DFT-r2SCAN gives monoclinic Na3ScF6 (sodium hexafluoroscandate) (P21/c) a modulus of elasticity in shear of 26 GPa and an elastic modulus (E) of 65 GPa.